crystal  symmetry  case  method  remark  result
hydroxylated (0001) slab of hexagonal La2O3 (OH coverage: 10.0 nm⁻²)  -  N atom (in C4H13HfN2O; bonded to 2 C and Hf; accepting an H bond from O; one of 2 alike) of the adsorbed product of the step O-Hf(NMe2)3* + H2O → O-Hf(NMe2)2(OH)* + HNMe2 (earlier: Hf(NMe2)4 binds at O-H and loses NMe2 as HNMe2), surface concentration Γ = 0.83 nm⁻²  r2SCAN on r2SCAN+rVV10 geometries  one of several forms of this termination; the surface is metastable, as it has a lower form; the product may have lower forms; a little less sure, as it converged slowly  Bader charge of N with the core hole (hole charge included) -1.21 e; increase in the adsorbate's Bader electron population with the core hole (an overestimate of the charge transfer) 0.17
wurtzite GaN  P63mc  Li on Ga's site next to interstitial Li, charge -1  r²SCAN  -  net Bader charge of one nitrogen atom located 1.8 Å from the centre of the defect -1.70 e; mean Bader charge per atom for 2 N atoms lying 1.9 Å from the defect center -1.68 e; net Bader charge of one nitrogen atom located 2.8 Å from the centre of the defect -1.68 e; mean Bader charge per atom for 2 Ga atoms lying 2.8 Å from the defect center 1.56 e; mean Bader charge per atom for 2 Ga atoms lying 2.9 Å from the defect center 1.59 e; mean Bader charge per atom for 3 N atoms lying 3.2 Å from the defect center -1.64 e
AlN(10-10) with coadsorbed OH and H, one on each first-layer Al and N atom, respectively  -  N atom (bonded to 2 C and Hf; one of 4 alike) of intact adsorbed Hf(NMe2)4, surface concentration Γ = 1.08 nm⁻²  r2SCAN on r2SCAN+rVV10 geometries  the surface is metastable, as it has a lower form; at best metastable, as a reacted form is lower  net Bader charge of the nitrogen atom in the ground state -1.31 e; Bader charge of N with the core hole (hole charge included) -1.21 e; increase in the adsorbate's Bader electron population with the core hole (an overestimate of the charge transfer) 0.09; range of initial-state N 1s core-level shifts among like atoms (max − min) 0.60 eV
bare Cu(111)  -  N atom (bonded to 2 C and Ge; N-C 1.44 to 1.45 Å, N-Ge 1.82 Å; one of 2 alike) of intact adsorbed Ge(NMe2)4, coverage 1.14 per nm²  r2SCAN on r2SCAN+rVV10 geometries  the hole is probably overscreened in this small cell  Bader charge of N with the core hole (hole charge included) -1.21 e; increase in the adsorbate's Bader electron population with the core hole (an overestimate of the charge transfer) 0.46
clean β-Si3N4(10-10) surface  -  surface N atom (bonded to 3 Si, and to Hf of the adsorbate; level with the adsorbate-free surface's top heavy atom; one of 2 alike) beside intact adsorbed HfCl4, surface concentration Γ = 0.76 nm⁻²  r2SCAN on r2SCAN+rVV10 geometries  partly dissociated, with a bond stretched by over 18%; at best metastable, as a reacted form is lower  net Bader charge of the nitrogen atom in the ground state -2.25 e; Bader charge of N with the core hole (hole charge included) -1.72 e
single N atom inserted into amorphous Ta50Si20N30  -  single cell, lowest-energy site, Ta neighbors at 1.95, 2.08, 2.16 and 2.17 Å  r²SCAN  a learned potential made the glass  QTAIM charge on N -1.57 e; estimated partial volume per N atom 2.1 Å3; largest shift in a host atom's position (one tantalum atom) 1.21 Å
osmium  P63/mmc  N_i migration, top of the minimum-energy path for diffusion along [001], 3 Os in the first coordination shell of N  r²SCAN  -  net Bader charge of nitrogen -0.92 e; QTAIM atomic basin volume of N 6.9 Å3
molybdenum hemicarbide  Pbcn  interstitial N atom (N_i), energetically most favorable site, N dislodges C and takes its place, 6 Mo and 1 C around N, host C moved off regular sites  r²SCAN  -  net Bader charge of nitrogen -1.49 e; QTAIM atomic basin volume of N 8.6 Å3
clean (100) facet of the cubic polymorph of TaN (distorted structure)  -  N atom (bonded to 2 C and Hf, and to Ta of the surface; N-C 1.47 Å, N-Hf 2.29 Å, N-surface Ta 2.30 Å; one of 2 alike) of intact adsorbed Hf(NMe2)4, surface concentration Γ = 0.65 nm⁻²  r2SCAN on r2SCAN+rVV10 geometries  the thin slab distorts; the surface is metastable, as it has a lower form; the hole is probably overscreened in this small cell  Bader charge of N with the core hole (hole charge included) -1.21 e; increase in the adsorbate's Bader electron population with the core hole (an overestimate of the charge transfer) 0.53
a-Al2O3 with OH coverage of 7.2 nm⁻²  -  N atom (bonded to 2 C and Zr; accepting an H bond from O) of intact adsorbed ZrCp(NMe2)3, surface concentration Γ = 0.45 nm⁻²  r2SCAN on r2SCAN+rVV10 geometries  one small patch, and a learned potential made the glass; the surface is metastable, as it has a lower form; at best metastable, as a reacted form is lower; a bond of the surface opens  net Bader charge of the nitrogen atom in the ground state -1.29 e; Bader charge of N with the core hole (hole charge included) -1.22 e; increase in the adsorbate's Bader electron population with the core hole (an overestimate of the charge transfer) 0.10
bare NiSi(010), in the setting Pnma, whose b is the shortest axis  -  N atom (bonded to 2 C and Hf) of intact adsorbed Hf(NEtMe)4, coverage 0.44 per nm²  r2SCAN on r2SCAN+rVV10 geometries  the thin slab distorts; the surface is metastable, as it has a lower form; a charge-transfer final state, so the main line may lie higher  Bader charge of N with the core hole (hole charge included) -1.18 e; increase in the adsorbate's Bader electron population with the core hole (an overestimate of the charge transfer) 0.61
clean C54 TiSi2(001) surface  -  N atom (in C6H18HfN3; bonded to 2 C and Hf) of reacted HfCp(NMe2)3 (split into C6H18HfN3 (on Si and Ti) and C5H5 (on Ti)), surface concentration Γ = 0.64 nm⁻²  r2SCAN on r2SCAN+rVV10 geometries  the thin slab distorts; the surface is metastable, as it has a lower form; other products may be lower; the hole is probably overscreened in this small cell; a charge-transfer final state, so the main line may lie higher  Bader charge of N with the core hole (hole charge included) -1.19 e; increase in the adsorbate's Bader electron population with the core hole (an overestimate of the charge transfer) 0.81
pristine InP (110) facet  -  N atom (in C6H18N3Sn; bonded to 2 C and Sn) of reacted Sn(NMe2)4 (split into C6H18N3Sn (on In) and C2H6N (on P)), surface concentration Γ = 0.68 nm⁻²  r2SCAN on r2SCAN+rVV10 geometries  other products may be lower  net Bader charge of the nitrogen atom in the ground state -1.29 e; Bader charge of N with the core hole (hole charge included) -1.19 e; increase in the adsorbate's Bader electron population with the core hole (an overestimate of the charge transfer) 0.21
SiO2(101) (α-cristobalite, single SiOH: 4.9 nm⁻²)  -  N atom (in C8H17CoN2; bonded to 2 C and Co; accepting an H bond from O; one of 2 alike) of the adsorbed product of the step O-H* + Co(iPr-amd)2 → O-Co(iPr-amd)* + HiPr-amd (iPr-amd = N,N'-diisopropylacetamidinato), surface concentration Γ = 0.61 nm⁻²  r2SCAN on r2SCAN+rVV10 geometries  the product may have lower forms  net Bader charge of the nitrogen atom in the ground state -1.31 e; Bader charge of N with the core hole (hole charge included) -1.22 e; increase in the adsorbate's Bader electron population with the core hole (an overestimate of the charge transfer) 0.18; range of initial-state N 1s core-level shifts among like atoms (max − min) 0.08 eV
amorphous HfO2 bearing 6.7 fluorine atoms per square nanometer  -  N atom (bonded to 2 C and Hf; one of 2 alike) of intact adsorbed Hf(NMe2)4, surface concentration Γ = 0.84 nm⁻²  r2SCAN on r2SCAN+rVV10 geometries  one small patch, and a learned potential made the glass; the surface is metastable, as it has a lower form  net Bader charge of the nitrogen atom in the ground state -1.29 e; Bader charge of N with the core hole (hole charge included) -1.19 e; increase in the adsorbate's Bader electron population with the core hole (an overestimate of the charge transfer) 0.12; range of initial-state N 1s core-level shifts among like atoms (max − min) 0.12 eV
germanium  -  substitutional N impurity next to a substitutional Bi impurity (N_Ge–Bi_Ge), at the measured lattice, charge 0, atom: N with 3 Ge at 1.95 to 1.96 Å, part of the defect  r²SCAN  -  net Bader charge on N in the ground state -1.40 e